Simulation summary

| compound | system | theory | remark | min. B-F bond distance [Å] | maximum B–F bond length [Å] | adsorbate–surface B–O bond length [Å] | height above the topmost non-hydrogen atom of the adsorbate-free surface [Å] |
|---|---|---|---|---|---|---|---|
| OH-terminated m-HfO2(-111) (terminal OH: 2.3 nm⁻², bridging OH: 2.3 nm⁻²) | B atom (bonded to 3 F, and to O of the surface) of intact adsorbed BF3, adsorbed at an areal density of 0.76/nm² | r2SCAN+rVV10 | - | 1.34 | 1.46 | 1.45 | 0.4 |
| SiO2(101) (α-cristobalite, OSiMe3: 2.4 nm⁻², OH: 2.4 nm⁻²) | B atom (bonded to 3 F, and to O of the surface) of intact adsorbed BF3, adsorbed at an areal density of 0.61/nm² | r2SCAN+rVV10 | one of several forms of this termination | 1.35 | 1.37 | 1.70 | -2.0 |
| (2×2)-O_hcp/Ru(0001) at θ_O = 0.25 | B atom (bonded to 3 F, and to O of the surface) of intact adsorbed BF3, adsorbed at an areal density of 0.99/nm² | r2SCAN+rVV10 | - | 1.35 | 1.48 | 1.54 | 1.4 |